compound	system	theory	remark	result
In-Ga-Zn oxide (amorphous, 4:2:3 metal atomic ratio)	O atom (bonded to 3 In and 1 Ga; 2.73 Å from the defect) at an O vacancy holding one H (charge +1; as H on metal; the missing O was bonded to 2 In and 1 Ga; nearest metals Ga at 1.7 Å, In at 2.2 Å, In at 2.3 Å, Zn at 2.7 Å and Zn at 3.5 Å)	LAK on r²SCAN geometries	such values missed their lab check; a learned potential made the glass	¹⁷O quadrupole coupling C_Q (eQV_zz/h) -2.16 MHz
amorphous In-Ga-Zn oxide (In:Ga:Zn = 1:3:2)	O atom (bonded to 2 In and 1 Ga at 1.80 to 2.20 Å), defect-free, quenched sample 5	LAK on r²SCAN geometries	such values missed their lab check; a learned potential made the glass	¹⁷O quadrupole coupling C_Q (eQV_zz/h) 3.94 MHz
low-density amorphous InGaZnO4 (5.53 g/cm³)	O atom (bonded to 2 In and 1 Ga at 1.89 to 2.11 Å), defect-free, quenched sample 2	HSE06 on r²SCAN geometries	such values missed their lab check; a learned potential made the glass	¹⁷O quadrupole coupling C_Q (eQV_zz/h) 4.92 MHz
In-Ga-Zn oxide (amorphous, 1:4:1 metal atomic ratio)	O atom (bonded to 2 Ga and 1 Zn; to 3 Ga and 1 Zn without the defect; 3.44 Å from the defect) at interstitial H (charge -1; as a hydroxyl; nearest metals Ga at 2.4 Å, Ga at 2.5 Å, In at 2.6 Å, Ga at 2.7 Å and In at 2.9 Å)	DFT-r2SCAN	such values missed their lab check; a learned potential made the glass; metals trap two of the electrons, and in HSE06 such forms are almost never as stable as charge +1; includes a lasting rearrangement of the glass	¹⁷O quadrupole coupling C_Q (eQV_zz/h) 5.33 MHz; η (EFG) 0.52
amorphous In-Ga oxide (In:Ga = 2:1)	O atom (bonded to 3 In and 1 Ga; 3.30 Å from the defect) at interstitial H (charge -1; as a hydroxyl; nearest metals Ga at 2.4 Å, In at 2.6 Å, In at 2.6 Å, Ga at 2.8 Å and In at 2.9 Å)	LAK on r²SCAN geometries	such values missed their lab check; a learned potential made the glass; metals trap two of the electrons, and in HSE06 such forms are almost never as stable as charge +1	¹⁷O quadrupole coupling C_Q (eQV_zz/h) -2.72 MHz
amorphous In-Ga-Zn oxide (In:Ga:Zn = 2:1:1)	O atom (bonded to 2 Ga and 1 Zn; 2.72 Å from the defect) at an O vacancy holding one H (charge +1; as H on metal; the missing O was bonded to 2 In and 2 Zn; nearest metals Zn at 1.8 Å, Zn at 2.0 Å, In at 2.3 Å, In at 2.6 Å and Ga at 3.4 Å)	LAK on r²SCAN geometries	such values missed their lab check; a learned potential made the glass	¹⁷O quadrupole coupling C_Q (eQV_zz/h) 3.96 MHz
In-Ga-Zn oxide (amorphous, 2:2:1 metal atomic ratio)	O atom (bonded to 2 In and 2 Ga at 1.86 to 2.31 Å), defect-free, quenched sample 3	HSE06 on r²SCAN geometries	such values missed their lab check; a learned potential made the glass	¹⁷O quadrupole coupling C_Q (eQV_zz/h) 3.19 MHz
In-Ga-Zn oxide (amorphous, 5:1:6 metal atomic ratio)	O atom (bonded to 2 In, 1 Ga and 1 Zn; 3.27 Å from the defect) at an O vacancy holding two H (charge +2; as one H on metal and a hydroxyl; the missing O was bonded to 2 In and 1 Ga; nearest metals Ga at 1.7 Å, In at 2.1 Å, Zn at 3.2 Å, In at 3.3 Å and Zn at 3.4 Å)	DFT-r2SCAN	such values missed their lab check; a learned potential made the glass	¹⁷O quadrupole coupling C_Q (eQV_zz/h) 3.79 MHz; η (EFG) 0.64
In-Ga-Zn oxide (amorphous, 3:1:2 metal atomic ratio)	O atom (bonded to 2 In and 2 Zn; 2.91 Å from the defect) at an O vacancy holding one H (charge -1; as H on metal; the missing O was bonded to 3 In; nearest metals In at 1.5 Å, In at 2.2 Å, Ga at 2.5 Å, In at 2.7 Å and In at 3.5 Å)	LAK on r²SCAN geometries	such values missed their lab check; a learned potential made the glass; it may ionize in a larger cell; metals trap two of the electrons, and in HSE06 such forms are almost never as stable as charge +1; includes a lasting rearrangement of the glass	¹⁷O quadrupole coupling C_Q (eQV_zz/h) -1.98 MHz
In-Ga-Zn oxide (amorphous, 1:1:4 metal atomic ratio)	O atom (bonded to 1 In and 2 Ga; 2.80 Å from the defect) at an O vacancy holding one H (charge -1; as H on metal; the missing O was bonded to 1 In, 1 Ga and 1 Zn; nearest metals Ga at 2.0 Å, In at 2.1 Å, Zn at 2.4 Å, In at 3.2 Å and Zn at 3.5 Å)	DFT-r2SCAN	such values missed their lab check; a learned potential made the glass; it may ionize in a larger cell; metals trap two of the electrons, and in HSE06 such forms are almost never as stable as charge +1	¹⁷O quadrupole coupling C_Q (eQV_zz/h) 5.49 MHz; η (EFG) 0.36
amorphous In-Ga oxide (In:Ga = 1:2)	O atom (bonded to 1 In and 2 Ga; 3.30 Å from the defect) at an O vacancy (charge +2; the missing O was bonded to 4 Ga; nearest metals Ga at 2.1 Å, Ga at 2.1 Å, Ga at 2.1 Å, Ga at 2.2 Å and Ga at 3.3 Å)	HSE06 on r²SCAN geometries	such values missed their lab check; a learned potential made the glass	¹⁷O quadrupole coupling C_Q (eQV_zz/h) 6.02 MHz
amorphous In2O3	O atom (bonded to 4 In at 2.09 to 2.36 Å), defect-free, quenched sample 1	r²SCAN with semicore states	such values missed their lab check; a learned potential made the glass	¹⁷O quadrupole coupling C_Q (eQV_zz/h) -2.04 MHz